Calculated properties

crystal & system & theory & remark & result \\
\hline
monoclinic hafnia & complex formed by Si at the Hf position and Zr at the Hf position, charge +1, spin 1/2, about C1 symmetry, nucleus: Zr with 7 O at 2.01 to 2.52 Å, part of the defect, 4.1 Å from the atom with the most spin & r²SCAN on HSE06 geometries & - & ⁹¹Zr quadrupole coupling constant C$_{Q}$ -63.9 MHz; local spin population from Voronoi analysis 0.000 electrons \\
gaseous NbCl5(NH3) & name: amminepentachloroniobium & G0W0@ωB97X-D3(BJ)//ωB97X-D3(BJ) & not checked against measurements & BE of occupied level 7 (levels counted from the highest, degeneracies grouped) 13.5 eV; BE of occupied level 8 (levels counted from the highest, degeneracies grouped) 14.0 eV; BE of occupied level 9 (levels counted from the highest, degeneracies grouped) 14.0 eV; BE of occupied level 10 (levels counted from the highest, degeneracies grouped) 14.9 eV; BE of occupied level 11 (levels counted from the highest, degeneracies grouped) 18.7 eV; BE of occupied level 12 (levels counted from the highest, degeneracies grouped) 24.5 eV \\